First-principles data

HSE06+D3 predicts that NdSb3Te6 (space group P21/m, monoclinic) (remark: 4f levels left out) has a calculated energy band gap of 0.65 eV.
a photodiode's simulation (drift-diffusion, with HSE06's gap and AMSET on r2SCAN's bands) predicts that ZrSnSe4 (space group Imm2) has a photodiode 3 dB bandwidth of 1.24 GHz, a product of 3 dB bandwidth and QE of 1.24 GHz, a saturation current density J_sat of 101.9 A/cm² and a photodiode quantum efficiency (QE) at 780 nm of 100 %.